First-principles data

| Formula | System | Method | Remark | Result |
|---|---|---|---|---|
| amorphous SiO$_2$ with an amorphous HfO$_2$ overlayer | interstitial H (charge -1; 2.3 Å into the amorphous SiO2 from the interface; nearest its centre are H at 0.0 Å, Si at 1.5 Å and O at 2.4 Å) in a stack | PBEsol on HSE06 geometries | atoms' shifts narrowly missed their lab check; one small model of the interface | defect-induced O 1s core-level binding-energy shift without final-state effects, for an individual atom 2.7 Å from the defect centre -0.48 eV; defect-induced O 1s core-level binding-energy shift without final-state effects, for an individual atom 2.8 Å from the defect centre -0.24 eV |
| HfO$_2$/SiO$_2$/Si(001) | O vacancy (charge +2; 4.5 Å into the amorphous HfO2 from the SiO2/HfO2 interface nearest the channel's upper face; nearest its centre are O at 1.8 Å, O at 2.0 Å and O at 2.1 Å) in a stack | PBEsol on HSE06 geometries | atoms' shifts narrowly missed their lab check; one small model of the interface; includes a wider rearrangement of the stack | defect-induced O 1s XPS binding energy shift in the initial-state approximation for the one atom of the lower-valued of 2 types located 3.9 Å from the center of the defect 0.10 eV; change in O 1s binding energy on introducing the defect (initial-state model, single atom, higher in value of 2 kinds of site 3.9 Å from the defect centre) 0.33 eV; defect-induced Hf 4f core-level binding-energy shift without final-state effects, for an individual atom 3.9 Å from the defect centre 0.12 eV; defect-induced Hf 4f core-level binding-energy shift without final-state effects, for an individual atom 4.0 Å from the defect centre 0.19 eV |
| SiO$_2$/Si$_{0.25}$Ge$_{0.75}$(001) with the substrate at its relaxed lattice constant | Ge dangling bond (backed by two Si and one Ge) (charge -1; 0.7 Å into the Si0.25Ge0.75 from the interface; nearest its centre are Ge at 0.0 Å, Si at 2.4 Å and Si at 2.5 Å) in a stack | PBEsol on HSE06 geometries | atoms' shifts narrowly missed their lab check; one small model of the interface; the alloy is an ordered stand-in | change in O 1s binding energy on introducing the defect (initial-state model, single atom, higher in value of 2 kinds of site 3.4 Å from the defect centre) -0.50 eV; defect-induced O 1s XPS binding energy shift in the initial-state approximation for the one atom of the lower-valued of 2 types located 3.6 Å from the center of the defect -0.58 eV; change in O 1s binding energy on introducing the defect (initial-state model, single atom, higher in value of 2 kinds of site 3.6 Å from the defect centre) -0.29 eV; defect-induced Si 2p core-level binding-energy shift without final-state effects, for an individual atom 3.8 Å from the defect centre -0.29 eV; mean initial-state Ge 2p core-level shift (CLS) in binding energy due to the defect for 2 atoms at 3.8 Å from its centre -0.33 eV; defect-induced Si 2p core-level binding-energy shift without final-state effects, for an individual atom 3.9 Å from the defect centre -0.39 eV |
| amorphous HfO2 on amorphous In2O3 | O vacancy with added N (charge +4; spin moment 1 μB; 0.3 Å into the amorphous In2O3 from the interface; nearest its centre are N at 0.0 Å, O at 1.3 Å and O at 1.4 Å) in a stack | PBEsol on HSE06 geometries | atoms' shifts narrowly missed their lab check; one small model of the interface; includes a wider rearrangement of the stack; atoms move off their sites | defect-induced O 1s core-level binding-energy shift without final-state effects, for an individual atom 1.3 Å from the defect centre 2.63 eV; defect-induced O 1s core-level binding-energy shift without final-state effects, for an individual atom 1.4 Å from the defect centre 2.80 eV; defect-induced Hf 4f core-level binding-energy shift without final-state effects, for an individual atom 2.3 Å from the defect centre 0.46 eV; defect-induced Hf 4f core-level binding-energy shift without final-state effects, for an individual atom 2.4 Å from the defect centre 0.21 eV; defect-induced O 1s core-level binding-energy shift without final-state effects, for an individual atom 2.7 Å from the defect centre 0.40 eV; defect-induced O 1s XPS binding energy shift in the initial-state approximation for the one atom of the lower-valued of 2 types located 2.8 Å from the center of the defect 0.37 eV |